crystal; symmetry; functional; remark; ΔE_mix vs. P4/mmm LiSc2Ni and P4/mmm ZnSc2Ni [meV/atom]
LiNi2Sc4Zn; P4/mmm, tetragonal; vdW-DF-C09; doubtful: it includes the strain energy of another functional's geometry; -13.32